PBEsol+SOC gives Co6VTiSc4 in C2/m (remark: doubtful: the result may owe much to the strain of another method's geometry) a net magnetization of 0.27 Bohr magnetons per atom.

PBEsol predicts that GaInBP3 in P3m1 (-3% uniaxial strain along [0001]) has a lowest Γ-point phonon frequency excluding acoustic modes (imaginary reported as negative) of 50.57 cm-1, a κ_l,avg (300 K) of 6.109 W m⁻¹ K⁻¹, a κ_L (⊥ c, 300 K) of 6.418 W m⁻¹ K⁻¹, a c-axis lattice thermal conductivity at 300 K of 5.489 W m⁻¹ K⁻¹ and an isotropic average of the lattice thermal conductivity tensor at 300 K in the absence of isotopic disorder of 6.149 W m⁻¹ K⁻¹.

PBEsol predicts that Mg2Hg3Se3Te2 in R3m (-1.5% biaxial strain in the (0001) plane) (remark: without LO-TO splitting) has a top zone-centre optical mode of 307 cm-1.

r²SCAN+SOC gives FrLuSe2 in R-3m a directionally averaged hole effective mass (harmonic mean) of 0.431 m0.